Calculated properties

- Sb2Ge3O9 (P6_3/m, hexagonal), sheet, 1 layer thick: LDA ionization potential 6.50 eV
- AlBNAs (Cm, monoclinic), (010)-oriented surface, slab thickness = 5.3 Å: PBEsol (remark: doubtful: the cells may differ in a second way, such as a distortion that only some of them made, so their differences needn't come from the stated change) ionization potential 5.26 eV
- Li2TaNbO6 (R-3), (11-20) surface, 7.8 Å film: HSE06@PBE ionization potential 8.11 eV
- BN (P-6m2), sheet, 2 layers: LDA (remark: doubtful) ionization potential 6.17 eV
- Ta2O5 (Cmmm), (010) surface, 6.5 Å film: r²SCAN ionization potential 5.87 eV
- WMoSTe3 (Pmc21), sheet, 2 layers: vdW-DF-C09 (remark: doubtful) ionization potential 4.38 eV
- BiSb (P2_1/m, monoclinic), (010)-oriented surface, slab thickness = 11.2 Å: r²SCAN ionization potential 4.61 eV
- Zr3HfSe8 (P-3m1, trigonal), sheet, N = 2 layers: LDA ionization potential 5.71 eV
- MgTaNbO6 (P-421m), (100) surface, 7.1 Å film: r²SCAN ionization potential 8.23 eV
- GeBiSbTe4 (R3m), sheet, 1 layer: LDA (remark: doubtful) ionization potential 4.83 eV
- W3S4Se2 (Cm, monoclinic), sheet, 1 layer thick: r²SCAN+rVV10 (remark: doubtful) ionization potential 5.93 eV
- cubic ScN, (001)-oriented surface, slab thickness = 6.7 Å: PBEsol ionization potential 3.54 eV
- HfZrO4 (I-4m2), (100) surface, 4.0 Å film: vdW-DF-C09 ionization potential 7.21 eV
- zinc-blende CdSe, (110)-oriented surface, slab thickness = 4.4 Å: r²SCAN ionization potential 5.98 eV [lab value: CdSe (phase not stated): ionisation energy 6.62 eV (single crystal, (110) face, 1x1 surface)]
- In4NAs3 (R3m, rhombohedral), (11-20)-oriented surface, slab thickness = 8.1 Å: LDA ionization potential 5.25 eV
- Al4P3As (R3m), (11-20) surface, 3.9 Å film: PBE+D3 ionization potential 6.16 eV
- 4H-SnS2 (P6_3mc, hexagonal), sheet, N = 2 layers: LDA ionization potential 6.78 eV [lab value: SnS2 (P-3m1): ionisation energy 6.44 eV (single crystal, 300 K, slight surface contamination, possible band bending, XPS)]
- Al4Te2SeS, sheet: PBEsol ionization potential 5.62 eV
- MgO, (110)-oriented surface, slab thickness = 14.9 Å: LDA ionization potential 4.92 eV [lab value: MgO (Fm-3m): ionisation energy 9.1 eV (UPS)]
- Bi2Sb2SeSTe4 (Cm, monoclinic), sheet, N = 2 layers: optB88-vdW (remark: doubtful) ionization potential 6.01 eV
- In2AsP (P3m1, trigonal), (11-20)-oriented surface, slab thickness = 8.4 Å: r²SCAN+rVV10 ionization potential 5.49 eV
- Al3In2As5 (Imm2, orthorhombic), (100)-oriented surface, slab thickness = 4.1 Å: LDA ionization potential 5.52 eV
- anti-CdCl2-type Cs2O, (11-20)-oriented surface, slab thickness = 8.3 Å: PBE ionization potential 2.09 eV
- InSb3Se4Te2, sheet: SCAN (remark: doubtful) ionization potential 5.50 eV